First-principles data

Within r²SCAN molecular dynamics, the recoil ejection of HfCl from the surface of reconstructed bare monoclinic HfO2(001) with O then replaced by 2 Cl at 2.8 per nm² (kick along the outward normal to the group HfCl as a whole with ligands that it shared with its neighbours, which has 5 Hf-O, 1 Hf-Cl and 1 Cl-Hf bonds to the surface and whose Hf lies 3.62 Å below the highest atom, 1.06 nm² cell at 0 K, one trajectory after a recoil of 25.31 eV) is found to have a potential energy change ΔV at 97.28 fs along the trajectory of 12.65 eV, a potential energy change ΔV at 116.19 fs along the trajectory of 14.20 eV, a potential energy change ΔV at 136.16 fs along the trajectory of 15.21 eV, a potential energy change ΔV at 160.57 fs along the trajectory of 15.92 eV, a potential energy change ΔV at 185.43 fs along the trajectory of 16.30 eV and a potential energy change ΔV at 217.41 fs along the trajectory of 16.71 eV.